First-principles data

We ran HSE06 on ZrTiN2 (R-3m) (remark: doubtful: it includes the strain energy of another functional's geometry) and found that its E − E(P6̄m2) is -77.36 meV per atom. We ran RPA@r²SCAN on ruthenium monoboride (Immm) and found that its E − E(P6̄m2) is 14.52 meV per atom. We ran PET-OMAD-S (machine-learned potential) on zirconium monotelluride (Fm3̄m) and found that its E − E(P6̄m2) is 445.0 meV per atom. When HfTe (hafnium telluride) (P6₃mc) is calculated with MS-PBEl, the E − E(P6̄m2) is 531.6 meV per atom. When ZrSe (zirconium selenide) (P6₃mc) is calculated with SevenNet-0 (machine-learned potential), the E − E(P6̄m2) is 380.0 meV per atom. We ran HSE06 on HfSe (F-43m) (remark: doubtful: it includes the strain energy of another functional's geometry) and found that its E − E(P6̄m2) is 967.0 meV per atom. When TiNbAlC (P63mc) is calculated with PBEsol+SOC (remark: doubtful: it includes the strain energy of another functional's geometry), the E − E(P6̄m2) is 0.95 meV per atom. We ran RPA@r²SCAN on hafnium monosulfide (P6₃mc) and found that its E − E(P6̄m2) is 551.5 meV per atom.